Simulation summary

orthorhombic Hf3Pd4Bi2Sb2 (space group Fmm2), scandium substitutional on hafnium (Sc_Hf) (site 2 of 2), 1 of 9 replaced; r²SCAN+D3(BJ)-ATM (remark: doubtful: it includes the strain energy of another functional's geometry); substitution energy -0.68 eV